Computed values

Within DFT-r2SCAN, Ga substituting for Cd (next to 4 Te) in Mg2Cd2STe3 in Pmm2 (1 in 8) is found to have a lattice constant a of 4.496 Å, a lattice constant b of 8.976 Å, a lattice constant c of 6.239 Å, a mean distance from the doped site to its 4 nearest neighbours of 2.753 Å and a change in volume per atom of -0.117 %.